DFT results

Q: What does RPBE on rescaled r²SCAN geometries give for B_i in CTa2 [P-3m1] (B2H6 and H2 partial pressures of 1 bar each, compound formation neglected) (remark: not checked against measurements; beyond the dilute limit, so only a formal value)?
A: The log10 of the equilibrium concentration of dissolved B in atoms per host atom at 100 °C is 3.6, the log10 of the equilibrium concentration of dissolved B in atoms per host atom at 400 °C is 4.1 and the log10 of the equilibrium concentration of dissolved B in atoms per host atom at 800 °C is 4.5.